Computed values

As on Si's site near the interface of SiO2 on Si0.75Ge0.25(001) strained to Si, 3.5 Å into the Si0.75Ge0.25 from interface 1 by HSE (remark: one site in one model; shallow levels aren't counted) => stable charge state for EF from EV to EC in Si0.75Ge0.25 1 e